{"compound": "near-interface Si dangling bond with three O back-bonds at SiO2/Si-strained Si0.75Ge0.25(001)", "system": "3.6 Å into the amorphous SiO2 from interface 2, total charge 0, reaction: Si• + H2O → Si-OH + H", "method": "HSE06 + transition-state theory with a kT/h prefactor", "remark": "one path at one site in one model; the bonds that change differ from those named; the released atom ends up bonded, not free; not checked against measurements", "log10(k_rev/s⁻¹) with zero-point energy correction at 125 °C": -9.7, "log10(k_rev/s⁻¹) with zero-point energy correction at 400 °C": -0.2}
{"compound": "near-interface In dangling bond back-bonded to two As and two O atoms at Al2O3 on In-terminated InAs(001)", "system": "1.0 Å into the InAs from interface 1, the upper cation-terminated (001) face of InAs against Al2O3, total charge 0, reaction: In• + NH3 → In-NH2 + H", "method": "HISS + transition-state theory with a kT/h prefactor", "remark": "one path at one site in one model; the released atom ends up bonded, not free; an end point may not be fully relaxed; may include a change elsewhere in the stack; not checked against measurements", "log10(k_rev/s⁻¹) with zero-point energy correction at 125 °C": -1.0, "log10(k_rev/s⁻¹) with zero-point energy correction at 400 °C": 4.9}
{"compound": "S vacancy in the near-interface region of amorphous HfO2 on a single MoS2 layer", "system": "1.5 Å into the monolayer MoS2 from interface 2, total charge +1, reaction: H in the S vacancy → the vacancy + H on a nearby anion", "method": "HSE06+D3(BJ) + transition-state theory with a kT/h prefactor", "remark": "one path at one site in one model; the products have a lower arrangement; not checked against measurements", "log10(k_rev/s⁻¹) with zero-point energy correction at 125 °C": -17.5, "log10(k_rev/s⁻¹) with zero-point energy correction at 400 °C": -4.8}
{"compound": "V_N near the Al2SiO5/GaN(0001) interface", "system": "6.2 Å into the GaN from interface 2, the N face, (000-1), of GaN against Al2SiO5, total charge +1, reaction: the N vacancy + H2 → 2 H on its cations", "method": "HISS + transition-state theory with a kT/h prefactor", "remark": "one path at one site in one model; the H2 is bound to the site; not checked against measurements", "log10(k_rev/s⁻¹) with zero-point energy correction at 125 °C": -14.5, "log10(k_rev/s⁻¹) with zero-point energy correction at 400 °C": -3.1}
{"compound": "C3≡Si• dangling bond near the SiO2/4H-SiC(1-100) interface", "system": "0.2 Å into the 4H-SiC from interface 1, total charge 0, reaction: Si• + H2O → Si-OH + H", "method": "r²SCAN+rVV10 + transition-state theory with a kT/h prefactor", "remark": "one path at one site in one model; the products have a lower arrangement; not checked against measurements", "log10(k_rev/s⁻¹) with zero-point energy correction at 125 °C": 5.2, "log10(k_rev/s⁻¹) with zero-point energy correction at 400 °C": 8.6}
{"compound": "near-interface Ga dangling bond with three N back-bonds at SiO2 on both polar faces of Al0.25Ga0.75N", "system": "0.6 Å into the Al0.25Ga0.75N from interface 1, the metal face, (0001), of Al0.25Ga0.75N against SiO2, total charge 0, reaction: among the atoms of Ga-H + H′2, a step that breaks Ga-H and H-H and forms Ga-O and H-H", "method": "HISS + transition-state theory with a kT/h prefactor", "remark": "one path at one site in one model; a more direct path may be much lower; the H2 is bound to the site; the products have a lower arrangement; not checked against measurements", "log10(k_rev/s⁻¹) with zero-point energy correction at 125 °C": 10.6, "log10(k_rev/s⁻¹) with zero-point energy correction at 400 °C": 11.8}
{"compound": "undercoordinated In with one dangling bond, two bonds to P and one to O near the interface of Al2O3-capped, In-terminated InP(001)", "system": "0.4 Å into the InP from interface 2, the lower cation-terminated (001) face of InP against Al2O3, total charge +1, reaction: In-H → bare In + H in a nearby bond", "method": "HSE06 + transition-state theory with a kT/h prefactor", "remark": "one path at one site in one model; the atom ends bonded to another, not bare; the bonds that change differ from those named; the products have a lower arrangement; not checked against measurements", "log10(k_rev/s⁻¹) with zero-point energy correction at 125 °C": 6.2, "log10(k_rev/s⁻¹) with zero-point energy correction at 400 °C": 9.2}
{"compound": "regular arsenic-arsenic bond near the interface of Al2O3 with the arsenic-terminated (001) face of GaAs", "system": "1.5 Å into the GaAs from interface 2, the lower As-terminated (001) face of GaAs against Al2O3, total charge +1, reaction: among the atoms of As-H-As, a step that breaks As-H, As-As and O-Al and forms As-As, As-Al and O-H", "method": "HSE06 + transition-state theory with a kT/h prefactor", "remark": "one path at one site in one model; a more direct path may be much lower; an end point may not be fully relaxed; more than one step, with one saddle converged; the products have a lower arrangement; not checked against measurements", "log10(k_rev/s⁻¹) with zero-point energy correction at 125 °C": 8.3, "log10(k_rev/s⁻¹) with zero-point energy correction at 400 °C": 10.4}
{"compound": "a Ge dangling bond (backed by two Ge and one Si) near the interface of SiO2 on relaxed Si0.25Ge0.75(001)", "system": "0.5 Å into the Si0.25Ge0.75 from interface 2, total charge 0, reaction: Ge-H + HF → Ge-F + H2", "method": "r²SCAN + transition-state theory with a kT/h prefactor", "remark": "one path at one site in one model; the products have a lower arrangement; not checked against measurements", "log10(k_rev/s⁻¹) with zero-point energy correction at 125 °C": 0.3, "log10(k_rev/s⁻¹) with zero-point energy correction at 400 °C": 5.7}
{"compound": "a Ge dangling bond (backed by three Ge) near the interface of GeO2 on Ge(001)", "system": "1.5 Å into the Ge from interface 2, total charge -1, reaction: Ge-H → H in one of that atom's back bonds", "method": "HSE06 + transition-state theory with a kT/h prefactor", "remark": "one path at one site in one model; not checked against measurements", "log10(k_rev/s⁻¹) with zero-point energy correction at 125 °C": 8.7, "log10(k_rev/s⁻¹) with zero-point energy correction at 400 °C": 10.6}